First-principles data

When ZnIn2SnN4 (zinc indium tin nitride) (space group I-4) is calculated with HSE06 (remark: doubtful: it includes the strain energy of another functional's geometry), the enthalpy of formation is 0.1 eV per atom.
When Rb2Mg2H4ClF (space group I4/mmm) is calculated with PBEsol+D3(BJ)-ATM, the enthalpy of formation is -1.1 eV per atom.
When Ge2S2SeTe (space group P3m1) is calculated with rVV10, the enthalpy of formation is -0.1 eV per atom.
When Zr2NiP (zirconium nickel phosphide) (space group Amm2) is calculated with AM05, the enthalpy of formation is -1.1 eV per atom.
When the Ta-W-Ru compound Ta2W2Ru (space group I4/mmm) is calculated with LAK, the enthalpy of formation is -0.3 eV per atom.
We ran MACE-MPA-0 (machine-learned potential) on K3Ta2PO9 (space group P-3m1) and found that its enthalpy of formation is -2.5 eV per atom.
We ran PBEsol on Na3TaS2Se2 (space group Fmm2) and found that its enthalpy of formation is -1.0 eV per atom.
We ran PBEsol on Pd3Nb2O8 (palladium niobium oxide) (space group P-1) and found that its enthalpy of formation is -1.5 eV per atom.